DFT results

a-InGaZnO4, Zn atom (bonded to 5 O; 3.98 Å from the defect) at an O vacancy (charge 0; the missing O was bonded to 3 In and 1 Ga; nearest metals Ga at 1.4 Å, In at 1.9 Å, In at 2.2 Å, In at 2.6 Å and Ga at 3.4 Å) | DFT-r2SCAN (remark: not checked against measurements; a learned potential made the glass; with the core hole its sign may differ) | initial-state Zn 1s core-level shift (CLS) from the mean Zn binding energy in the defect-free film: 0.08 eV | initial-state ΔBE(Zn 1s) vs. the same atom without the defect: 0.02 eV